TASK run on C vacancy with added 2 H near the interface of nitrided SiO2 on the polar faces of 4H-SiC, d = 3.8 Å into 4H-SiC, interface 1, 4H-SiC (0001) (Si face)/nitrided SiO2 (remark: one site in one model; the same calculation in HSE06 missed its lab check) finished: E_t − E_v (+2/+1), 4H-SiC = 1.24 eV, E_t − E_v (+1/0), 4H-SiC = 1.33 eV, E_t − E_v (0/-2), 4H-SiC = 2.73 eV